Simulation summary

HSE06 on r2SCAN+rVV10 geometries gives yttrium-doped wurtzite AlN (41.7% of cation sites) (fully relaxed, one Al28Y20N48 SQS, uniform switching through the layered hexagonal (P6_3/mmc) structure) a computed electronic band gap (at the transition state) of 2.40 eV.
HSE06 predicts that wurtzite Al0.67Sc0.33N with Si on 12.5% of the cation sites and compensating vacancies on 4.17% of the cation sites (stress-free, one quasi-random Al24Sc16Si6N48 cell) (remark: this method missed its lab check) has a computed electronic band gap (counting any defect levels) of 3.59 eV.